Calculated properties

crystal	space group	case	method	remark	result
diamond (carbon)	-	oxygen at an interstitial site, neutral	DFT (r2SCAN)	rough, as an atom is too loosely held to be harmonic	harmonic oxygen–carbon stretch constant for the 2 closest carbon atoms 56.7 eV/Å²; O–C bond-stretching force constant k (3rd–4th closest C atoms) 13.4 eV/Å²
gas-phase ion-pair formation e⁻ + Sn(nBu)Cl3 → SnCl3⁻ + nBu⁺ (rearranged) + e⁻	-	-	PBE0-D3(BJ)//ωB97X-D3(BJ)	not checked against measurements	thermodynamic threshold energy at 0 K 5.78 eV
monoclinic gallium oxide	-	complex formed by carbon substituting for oxygen and the oxygen vacancy, charge +1, spin 1/2, on the O site with 3 Ga at a mean 1.91 Å and the O site with 4 Ga at a mean 2.01 Å, about Cs symmetry, nucleus: O with 4 Ga at 1.87 to 2.18 Å, 2.83 Å from the atom with the most spin, mean of 2 alike	hybrid DFT (HSE06)	this charge is never the stable one; the sign means little, as η is near 1	electric quadrupole interaction constant eQV_zz/h of O-17 2.99 MHz; EFG asymmetry parameter η 0.95
m-hafnium oxide	-	complex formed by silicon substituting for hafnium and the oxygen vacancy, charge -1, spin 1/2, on the O site with 3 Hf at a mean 2.08 Å, about C1 symmetry, nucleus: O with 3 Hf at 2.04 to 2.14 Å, 2.88 Å from the atom with the most spin	r2SCAN on HSE06 geometries	in a test radical the isotropic part was over 25% off the all-electron value	a_iso(¹⁷O) -17.3 MHz; ¹⁷O axial hyperfine parameter b with A∥ = a + 2b -1.64 MHz
β-Si3N4(10-10) (4.5 NH2/nm², 4.5 NH/nm²)	-	Cl atom (bonded to Hf; one of 4 alike) of intact adsorbed HfCl4, coverage 0.76 per nm²	PBEsol ΔSCF on r2SCAN+rVV10 geometries	its lab check passed, but had no case like this	Cl 2p3/2 core-electron binding energy (CEBE) from the adsorbate-free substrate's vacuum level on a scale anchored to one measured line 202.65 eV
the reaction TaH2Cp2* → TaHCp2* + H* on Si-terminated TaSi2(10-12)	-	-	harmonic transition-state theory on r2SCAN+rVV10//rev-vdW-DF2	the same calculation in rev-vdW-DF2 missed its lab check on barriers; the barrier may be too low, as DFT didn't follow the whole path; the barrier may be far too high, as the path may not begin at the reactant's lowest pose	log10 of the forward rate coefficient in s⁻¹ at 200 °C 4.4; log10 of the forward rate coefficient in s⁻¹ at 300 °C 6.0; log10 of the forward rate coefficient in s⁻¹ at 400 °C 7.1; log10 of the reverse rate coefficient in s⁻¹ per surface site at 300 °C, for unit coverages of the reacting species 6.5
(10-10) face of AlN with one F adsorbed on each topmost Al site and one H on each topmost N site	-	etch step *AlF + *N + HF(g) + HF(g) → *AlF-F + *N-H + HF(g) (HF splitting its H-F bond over AlF and N, with a second HF as the proton's relay), 0.93 nm² cell	r2SCAN+rVV10	not checked against measurements; a higher saddle may lie on the way; the saddle covers only a later part of the step; the saddle covers only part of the step	reverse barrier from an intermediate 1.01 eV
gas-phase reaction La(OtBu)3 + H2O → La(OH)(OtBu)2 + tBuOH	-	-	r2SCAN-D4//PBE0-D3(BJ)	not checked against measurements	heat of reaction at 298 K (ΔH, negative if exothermic) 10.3 kJ/mol
Al7BN8	Cm, No. 8	tantalum substituting for boron, an ordered alloy	DD-RSH-CAM	spin-orbit coupling matters here, and is left out; less sure for a partly filled d or f shell; a charge may not be stable; the carriers may be the host's own	acceptor ionization energy (0/-1) 5.33 eV; transition level ε(0/-1) measured down from the CBM 0.59 eV; transition level ε(-1/-2) measured from the VBM 5.54 eV; transition level ε(-1/-2) measured down from the CBM 0.37 eV; transition level ε(-2/-4) measured from the VBM 5.88 eV; transition level ε(-2/-4) measured down from the CBM 0.04 eV
the aqueous cleavage of the Hf-O bond of Hf(OH)3-OZr(OH)3 (a cluster model of doped or mixed HfO2) by HF with H3O⁺	-	3 further explicit waters, etchant at 1 mol/L, its parts already together, a path on which the metal first binds the new group	LC-ωPBE-D3(BJ)/SMD//B3LYP-D4	this method missed its lab check; another path, with a much lower barrier, may be taken instead; the metal has fewer neighbors than in many solids, so may react far more easily than its film; the metal may hold too few waters; ωB97M-V's barriers on metals are below measured ones; forms with a further bridge, which can be much lower, were left out	ΔG‡ at 25 °C (maximum rise in G from the reactants or any prior minimum) 72.5 kJ/mol; common logarithm of the transition-state theory (TST) rate per bond per second with 1 molar pre-associated etchant at 25 °C 0.1
InGaZnO4 (amorphous)	-	Ga atom (neighbours O at 1.83, 1.85, 1.85 and 1.92 Å; nearest metal Zn at 3.05 Å; 3.78 Å from the defect) at an O vacancy (charge +2; the missing O was bonded to 2 In, 1 Ga and 1 Zn; nearest metals Ga at 2.1 Å, In at 2.4 Å, Zn at 2.6 Å, In at 2.8 Å and Zn at 3.2 Å)	LAK on r2SCAN geometries	such values missed their lab check; a learned potential made the glass; includes a lasting rearrangement of the glass	NQCC C_Q for Ga-71 13.1 MHz; EFG asymmetry parameter η 0.41
gas-phase reaction ZrF4 + H2S → ZrF3(SH) + HF	-	-	transition-state theory on ωB97M-V//PBE0-D3(BJ)	not checked against measurements; the saddle lies below the separated products; the barrier from the reactants' complex may be much higher	log10(k_obs/s⁻¹) under pseudo-first-order conditions, 100 Pa co-reactant, 200 °C -3.1; log10(k_obs/s⁻¹) under pseudo-first-order conditions, 100 Pa co-reactant, 300 °C -2.0; log10(k_obs/s⁻¹) under pseudo-first-order conditions, 100 Pa co-reactant, 400 °C -1.2
TiN (titanium nitride)	Fm-3m, No. 225	sulfur at an interstitial site, most stable site, S takes a site of N and pushes that atom out, S next to 6 Ti and 6 N, host N displaced off the lattice sites, S taken from H2S with release of H2	DFT (r2SCAN)	not checked against measurements; the small cell strains the interstitial, raising its energy	solution energy E_sol excluding zero-point energy 7.55 eV; dissolution energy including zero-point vibrational energy 7.49 eV
Al(CH3)2Cl adsorbed on Al-terminated Al3Ti(110)	-	-	rev-vdW-DF2	an adsorbate has partly split; some starts fell apart, so it may be short-lived	d_min(Al–Ti), adsorbate Al to surface Ti 2.93 Å; shortest bond from adsorbate Al to surface Al 3.01 Å; d_min(Cl–Al), adsorbate Cl to surface Al 2.52 Å; d(Al–C) in the adsorbate 2.00 Å; d(Al–Cl) in the adsorbate 2.69 Å
wurtzite ZnO doped with Li on 8.33% of cation sites and charge-compensated by vacancies on 4.17% of the O sites	-	stress-free, one quasi-random Zn44Li4O46 cell, single domain	DFT (r2SCAN)	not checked against measurements	piezoelectric stress coefficient e33 1.25 C/m²; piezoelectric stress coefficient e31 -0.54 C/m²; piezoelectric stress coefficient e15 -0.45 C/m²; piezoelectric modulus e31,f of a laterally clamped film -1.17 C/m²
wurtzite ZnO	P63mc	Se on O's site, charge +2	DFT (r2SCAN)	such values missed their lab check	O 1s binding energy shift relative to defect-free bulk in the initial-state approximation (single atom 4.7 Å from the defect centre) 1.29 eV
hydrogenated amorphous silicon carbide (SiC:H) with 42% H (modelled as Si40C44H60)	-	one H2O molecule, at one cell's bottleneck, in a ring of 9 Si and 9 C atoms, centred 1.56 Å from the nearest atom of the undisturbed glass, closest contact H to H 1.46 Å	r2SCAN+rVV10	the glass is a bond-switching model; a lower path may be missing	distance covered in the barrier-crossing hop 8.3 Å; maximum displacement of any glass atom between the initial and final states of the hop 0.1 Å; hopping barrier for that one jump from its shallower minimum, using coarser settings 1.39 eV; barrier height of that single hop above the lower of its two minima, at coarser numerical settings 1.57 eV
rutile-phase TiO2 with 1 substitutional Si on the Ti sublattice per 8-formula-unit supercell	-	(101) film clamped to the lattice of IrO2, space group P-1, the ideal rutile cell's axes	r2SCAN+rVV10	this method missed its lab check; r2SCAN+rVV10 missed a lab check of how strain shifts anatase's soft mode; undoped rutile TiO2 comes out much too soft	soft-mode frequency along the a axis 167 1/cm; wavenumber of the soft transverse optical phonon polarised along b 180 1/cm; soft-mode frequency along the c axis 122 1/cm; fraction of the a-axis ionic permittivity due to the soft mode 0.51; relative weight of the soft mode in the phonon part of the permittivity (E ∥ b) 0.66; soft-mode dielectric strength normalised to the sum over all polar phonons (E ∥ c) 0.41
low-cristobalite SiO2 (101) facet terminated by single silanols at 4.9/nm²	-	O atom (in C2H8AlHfO3; bonded to Al and Hf; accepting an H bond from O) of the adsorbed product of the step Hf-O-H* + AlMe3 → Hf-O-AlMe2* + CH4 (earlier: HfCl4 binds at O-H and loses Cl as HCl, then H2O replaces the grafted group's Cl with OH, releasing HCl (three times)), coverage 0.61 per nm²	r2SCAN ΔSCF on r2SCAN+rVV10 geometries	not checked against measurements; the product may have lower forms	O 1s XPS peak shift in binding energy, referenced to O with 2 bonded H neighbours in H2O vapour -3.88 eV; initial-state component of the O 1s binding energy shift with respect to O coordinated by 2 H atoms in gaseous H2O -0.57 eV; final-state component ΔE_final of the O 1s shift from O bonded to 2 H in H2O gas -3.31 eV
CNH2* dissociation to CNH* + H* on the CoAl(110) surface exposing both Al and Co	-	-	rev-vdW-DF2	-	N-H separation at the saddle point for the dissociating bond 1.40 Å; magnitude of the imaginary vibrational wavenumber at the saddle point, slab kept rigid 1204 1/cm; net charge on the adsorbate at the saddle point (Bader partitioning) -0.76 e; ΔE_ZPE‡ for the forward reaction -0.20 eV
Ga segregated at the Σ9 (221)[1-10] symmetric tilt grain boundary in fcc Al	-	one solute atom per 0.96 nm²	DFT (PBEsol)	the same calculation in r2SCAN missed its lab check	energy change on moving the solute from a substitutional site in bulk Al to the most stable segregation site -0.16 eV
Rh (rhodium)	Fm-3m, No. 225	free-standing [111] NW (diameter 0.56 nm), 12 atoms per repeat	RPBE on rescaled r2SCAN geometries	this method missed its lab check on elements' work functions	work function 4.26 eV
gas-phase dissociation GeHMe3 → GeHMe2 + CH3	-	-	ωB97M-V//ωB97X-D3(BJ)	not checked against measurements	BDE at 0 K 3.39 eV
gaseous ZnMe(OtBu)	-	name: (tert-butoxo)(methyl)zinc	r2SCAN-D4//ωB97X-D3(BJ)	not checked against measurements; the ion is at best metastable	adiabatic electron affinity -0.11 eV; VDE of the anion 0.96 eV